Computed values

wurtzite AlN, germanium atom occupying an aluminum lattice site complexed with a zinc atom occupying an aluminum lattice site, charge -1, spin 1/2, about C1 symmetry, nucleus: Al with 4 N at 1.84 to 1.90 Å, 3.21 Å from the atom with the most spin by DD-PBE0 on HSE06 geometries (remark: this charge is never the stable one) -> quadrupole coupling eQVzz/h of ²⁷Al -4.39 MHz, net spin on the atom (in its Voronoi cell) 0.015 electrons
alpha-Al$_{2}$O$_{3}$ [#167], gallium atom occupying an aluminum lattice site complexed with a missing aluminum atom, charge -1, spin 1, about C1 symmetry, nucleus: Al with 6 O at 1.83 to 1.96 Å, 8.25 Å from the atom with the most spin by HSE06 hybrid DFT -> quadrupole coupling eQVzz/h of ²⁷Al -1.90 MHz, field-gradient asymmetry η 0.32, net spin on the atom (in its Voronoi cell) -0.007 electrons, net s spin on the atom (in its PAW sphere) -0.003 electrons, net p spin on the atom (in its PAW sphere) -0.005 electrons, net d spin on the atom (in its PAW sphere) -0.001 electrons